Simulation summary

At the DFT-r2SCAN level, WCo7 in Fm-3m, No. 225 shows an atomic volume of 11 A^3/atom.
According to DFT-PBEsol, Nb4Co4SiGe3 in P-43m, No. 215 (remark: doubtful) has a harmonic average of the effective mass of holes over crystal directions of 0.561 m_e.
According to DFT (LDA), Co7Pt in Fmm2 (remark: doubtful: it includes the strain energy of another functional's geometry) has a formation energy from the elements of 0.0 eV atom⁻¹.
According to DFT-r2SCAN, TaAs in Cmcm, No. 63 has a Θ_D (elastic) of 359.2 K.
According to DFT-PBEsol, ScSeS in P-1 (remark: doubtful: the k-mesh, or the interpolation on it, may be too coarse) has a calculated lowest direct band-gap energy E_dir of 0.370 eV.
At the DFT-HSE06 level, NbRh2Co in Ama2 shows a wavenumber of the lowest-lying optical phonon at the Brillouin zone centre (negative if imaginary) of 118.1 1/cm.
At the EAM (force field) level, CoNi5 in Amm2 (remark: without LO-TO splitting) shows a top zone-centre optical mode of 311 1/cm.
At the DFT-PBEsol level, SrGd2NiO5 in Immm, No. 71 shows a crystal density of 7.557 g cm⁻³, an average nearest-neighbor distance ⟨d_NN⟩ of 2.182 Å, a lattice parameter a of 3.702 Å, a b-axis length of 5.681 Å, a lattice constant c of 11.30 Å and an avg. NN distance at the Sr site (10 neighbors) of 2.846 Å.
According to PBEsol+SOC, Rh4Fe in R-3m, No. 166 (external pressure of 12 GPa) has a net spin moment of 0.5 μ_B/atom.
According to DFT (LDA), Pb2ScBiSn2O9 in Cmmm (remark: doubtful: it includes the strain energy of another functional's geometry) has a formation energy from the elements of -1.9 eV atom⁻¹.
At the DFT-r2SCAN level, Ni5CoPd3Pt in Pmm2 shows a net spin moment of 0.7 μ_B/atom.
According to HSE03, V5RuGe2 in P-4m2, No. 115 (-2.4% strain along the [100] axis, no transverse cell relaxation) has a calculated band gap of 0.0 eV.
According to DFT-PBEsol, Ag2CrSe2F in Pmmn, No. 59 (nonmagnetic calculation) has a density of states within about 0.4 eV of the Fermi energy of 0.732 states/eV per atom and an energy referenced to the state obtained from a ferromagnetic (FM) initial guess of 883.3 meV per Cr atom.
According to DFT (LDA), InSeBr in P21/m has a harmonic average of the effective mass of holes over crystal directions of 1.074 m_e.
According to DFT-HSE06, Mg3HfTi2Ag6 in Cmmm, No. 65 (+2% strain along the [100] axis, no transverse cell relaxation) has a density of states within about 0.4 eV of the Fermi energy of 0.439 states/eV per atom, a degree of spin polarisation around E_F of 8.47 % and a largest single-site spin moment (m_max) of 1.215 μ_B.
According to SevenNet-l3i5 (machine-learned potential), Ga3Al2N3As2 in Cm, No. 8 has a formation energy from the elements of -0.4 eV atom⁻¹.